Calculated properties

Q: What does HISS give for Al2InN5Sc2 [#12]?
A: The computed lowest direct bandgap is 3.866 eV and the directionally averaged hole effective mass (harmonic mean) is 0.586 m_e.